GFN1-xTB (tight binding) run on AsGaInP [R3m], +1% equibiaxial strain in (0001) finished: lowest zone-center optical phonon frequency (negative if imaginary) = 36.07 1/cm
DFT (PBEsol) run on α-Al3Y, -3.6% biaxial strain parallel to (0001), zero out-of-plane strain finished: lowest zone-center optical phonon frequency (negative if imaginary) = 141.4 1/cm
DFT (PBE) run on CSSb2 [R3m] finished: lowest zone-center optical phonon frequency (negative if imaginary) = 30.80 1/cm
PET-MAD-S 1.6 (machine-learned potential) run on dhcp Al [P63/mmc], +2.25% shear strain between [1-100] and [11-20] finished: lowest zone-center optical phonon frequency (negative if imaginary) = 80.15 1/cm
PET-OMat-S (machine-learned potential) run on D019 GaTi3, +1.5% biaxial strain parallel to (0001), zero out-of-plane strain finished: lowest zone-center optical phonon frequency (negative if imaginary) = 77.26 1/cm
GFN1-xTB (tight binding) run on ordered GaP0.25As0.75 [Amm2], +3% biaxial strain parallel to (001), zero out-of-plane strain finished: lowest zone-center optical phonon frequency (negative if imaginary) = 55.02 1/cm
SevenNet-0 (machine-learned potential) run on Fe-Pt-Pd-Ni compound FePtPdNi [Pmmm] finished: lowest zone-center optical phonon frequency (negative if imaginary) = 87.90 1/cm
DFT-LDA run on magnesium yttrium telluride (MgY2Te4) [P-6m2] finished: lowest zone-center optical phonon frequency (negative if imaginary) = 26.62 1/cm
GFN1-xTB (tight binding) run on ordered Sn0.25Si0.75 [Fmm2], +1.5% equibiaxial strain in (010) finished: lowest zone-center optical phonon frequency (negative if imaginary) = 78.42 1/cm
DFT (PBEsol) run on wurtzite AlP finished: lowest zone-center optical phonon frequency (negative if imaginary) = 98.70 1/cm
Stillinger-Weber (force field) run on CdHgSeTe [P3m1] finished: lowest zone-center optical phonon frequency (negative if imaginary) = 50.71 1/cm
RPBE run on potassium copper bismuth bromide (K2CuBiBr6) [Fm-3m], under 2 GPa pressure finished: lowest zone-center optical phonon frequency (negative if imaginary) = -47.07 1/cm
PET-OMat-S (machine-learned potential) run on Ni-Co-Al compound NiCoAl2 [R3m] finished: lowest zone-center optical phonon frequency (negative if imaginary) = 110.1 1/cm
MACE-MPA-0 (machine-learned potential) run on MgHgSe2 [R3m], +0.8% biaxial strain in the (0001) plane finished: lowest zone-center optical phonon frequency (negative if imaginary) = 37.48 1/cm
PET-MAD-S 1.6 (machine-learned potential) run on indium scandium nitride (InSc5N6) [Cm] finished: lowest zone-center optical phonon frequency (negative if imaginary) = 131.7 1/cm
DFT (PBE) run on ClO3Rb [R3m], [1-100] axis strained by +1.6%, remaining dimensions unchanged finished: lowest zone-center optical phonon frequency (negative if imaginary) = 67.68 1/cm, one-third of the trace of the high-frequency dielectric tensor = 2.276, isotropically averaged refractive index n(λ → ∞) = 1.509; vs experiment: unstrained ClO3Rb (R3m): refractive index 1.484 (at 589 nm, along c)
DFT (PBEsol) run on lead selenide (PbSe) [P63/mmc] finished: lowest zone-center optical phonon frequency (negative if imaginary) = 35.24 1/cm
SevenNet-l3i5 (machine-learned potential) run on rutile SnO2 [P42/mnm], -2% biaxial strain in the (001) plane finished: lowest zone-center optical phonon frequency (negative if imaginary) = 89.41 1/cm
PET-OMAD-S (machine-learned potential) run on R8 Si [R-3], at 5 GPa finished: lowest zone-center optical phonon frequency (negative if imaginary) = 30.25 1/cm
PBE+D3(BJ) run on ordered InTe0.5Se0.5 [R3m] finished: lowest zone-center optical phonon frequency (negative if imaginary) = 35.78 1/cm
PBE+D3(BJ) run on ordered In0.5Ga0.5S [P-6m2], fixed InGaSe2 cell finished: lowest zone-center optical phonon frequency (negative if imaginary) = 13.71 1/cm
DFT (PBE) run on GeMgO3 [C2/m] finished: lowest zone-center optical phonon frequency (negative if imaginary) = 102.8 1/cm
SevenNet-0 (machine-learned potential) run on Mo3S4Se2, sheet, under an in-plane biaxial strain of -0.5% finished: lowest zone-center optical phonon frequency (negative if imaginary) = 73.41 1/cm
DFT (r2SCAN) run on AlInPSb [Pmm2], fixed InGaPSb cell finished: lowest zone-center optical phonon frequency (negative if imaginary) = 69.25 1/cm